Simulation summary

A15 GaNb3, neutral Ga on the Nb site, Nb-rich environment, 32 atoms per supercell by DFT-PBE => formation enthalpy 0.42 eV
Cu5Co in P-3m1, no. 164, Pd replacing Cu (site 1 of 3), doped with 5% palladium by DFT-PBEsol => electronic DOS in a window of about ±0.4 eV centered on the Fermi energy 0.563 states/eV per atom, spin polarisation in the vicinity of the Fermi level -43.86 %, net spin magnetic moment per cell 6.768 μ_B, highest spin magnetic moment among all atomic sites 1.709 μ_B
VTi3O8 in C2/m, no. 12 by DFT-PBEsol => ΔEf -2.94 eV per atom
Sn3Ge2SiN8 in Imm2, no. 44, Bi replacing Ge, 1 of 4 replaced by DFT-r2SCAN => substitutional energy 3.43 eV